First-principles data

Compound; Symmetry; Functional; Remark; Result
In4AlGaP4Sb2; P1; rev-vdW-DF2; doubtful: the gap is so narrow that the bands may be crossed or inverted; computed band gap 0.04 eV
Ba3Cr2S6; I4/mmm; r2SCAN meta-GGA; -; "density of states within about 0.4 eV of the Fermi level 0.171 states/eV per atom; spin polarisation near the Fermi level 62.42 %; largest spin moment on one atom 2.786 μB"